the learned potential PET-OMATPES, at its own relaxed structure and not DFT's run on hafnium vanadium phosphide (HfVP) [I4/mmm] finished: volume, as a learned potential alone relaxes it = 14.91 Å³ per atom, formation energy, as a learned potential alone relaxes it = -1.137 eV per atom, energy above rivals, as a learned potential alone relaxes it = 14 meV per atom
a learned potential, which relaxed it where DFT didn't run on Ba-Ca-Al compound Ba3CaAl8 [P4/mmm] finished: volume, as a learned potential alone relaxes it = 27.62 Å³ per atom, formation energy, as a learned potential alone relaxes it = -0.263 eV per atom, energy above rivals, as a learned potential alone relaxes it = 51 meV per atom
a learned potential, which relaxed it where DFT didn't run on Ru3IrGa5 [I4mm] finished: volume, as a learned potential alone relaxes it = 13.71 Å³ per atom, formation energy, as a learned potential alone relaxes it = -0.380 eV per atom, energy above rivals, as a learned potential alone relaxes it = 74 meV per atom
a learned potential, which relaxed it where DFT didn't run on Sc2Zr3IrPt2 [Ama2] finished: volume, as a learned potential alone relaxes it = 19.19 Å³ per atom, formation energy, as a learned potential alone relaxes it = -0.881 eV per atom, energy above rivals, as a learned potential alone relaxes it = 36 meV per atom
a learned potential, which relaxed it where DFT didn't run on Zr4Au2O [P4/mmm] finished: volume, as a learned potential alone relaxes it = 17.55 Å³ per atom, formation energy, as a learned potential alone relaxes it = -1.148 eV per atom, energy above rivals, as a learned potential alone relaxes it = 57 meV per atom
a learned potential, which relaxed it where DFT didn't run on SrLaAl4 [P4/nmm] finished: volume, as a learned potential alone relaxes it = 24.97 Å³ per atom, formation energy, as a learned potential alone relaxes it = -0.364 eV per atom, energy above rivals, as a learned potential alone relaxes it = 59 meV per atom
a learned potential, which relaxed it where DFT didn't run on potassium rhodium antimonide (KRhSb) [P63/mmc] finished: volume, as a learned potential alone relaxes it = 29.07 Å³ per atom, formation energy, as a learned potential alone relaxes it = -0.133 eV per atom, energy above rivals, as a learned potential alone relaxes it = 358 meV per atom
a learned potential, which relaxed it where DFT didn't run on Ti5Ta2C2N6 [P-1] finished: volume, as a learned potential alone relaxes it = 10.34 Å³ per atom, formation energy, as a learned potential alone relaxes it = -1.350 eV per atom, energy above rivals, as a learned potential alone relaxes it = 115 meV per atom
a learned potential, which relaxed it where DFT didn't run on ZnVAsO6 [P312] finished: volume, as a learned potential alone relaxes it = 9.95 Å³ per atom, formation energy, as a learned potential alone relaxes it = -1.814 eV per atom, energy above rivals, as a learned potential alone relaxes it = 102 meV per atom
a learned potential, which relaxed it where DFT didn't run on HfPdPb [P-3m1] finished: volume, as a learned potential alone relaxes it = 21.78 Å³ per atom, formation energy, as a learned potential alone relaxes it = -0.429 eV per atom, energy above rivals, as a learned potential alone relaxes it = 109 meV per atom
a learned potential, which relaxed it where DFT didn't run on nickel tantalum sulfide (NiTaS4) [P21/m] finished: volume, as a learned potential alone relaxes it = 18.45 Å³ per atom, formation energy, as a learned potential alone relaxes it = -0.716 eV per atom, energy above rivals, as a learned potential alone relaxes it = 118 meV per atom
a learned potential, which relaxed it where DFT didn't run on indium hafnium nitride (In2Hf4N3) [R-3m] finished: volume, as a learned potential alone relaxes it = 15.29 Å³ per atom, formation energy, as a learned potential alone relaxes it = -1.326 eV per atom, energy above rivals, as a learned potential alone relaxes it = 36 meV per atom
a learned potential, which relaxed it where DFT didn't run on KVTeO6 [P3] finished: volume, as a learned potential alone relaxes it = 14.55 Å³ per atom, formation energy, as a learned potential alone relaxes it = -1.763 eV per atom, energy above rivals, as a learned potential alone relaxes it = 53 meV per atom
the learned potential PET-MAD, at its own relaxed structure and not DFT's run on Ca4Bi2Se7 [P-1] finished: volume, as a learned potential alone relaxes it = 28.61 Å³ per atom, formation energy, as a learned potential alone relaxes it = -1.547 eV per atom, energy above rivals, as a learned potential alone relaxes it = 52 meV per atom
a learned potential, which relaxed it where DFT didn't run on TaCo2Ni [P4/mmm] finished: volume, as a learned potential alone relaxes it = 11.94 Å³ per atom, formation energy, as a learned potential alone relaxes it = -0.234 eV per atom, energy above rivals, as a learned potential alone relaxes it = 16 meV per atom
a learned potential, which relaxed it where DFT didn't run on Ir-Be-Ga compound Ir4Be3Ga2 [I4/mmm] finished: volume, as a learned potential alone relaxes it = 12.01 Å³ per atom, formation energy, as a learned potential alone relaxes it = -0.428 eV per atom, energy above rivals, as a learned potential alone relaxes it = 135 meV per atom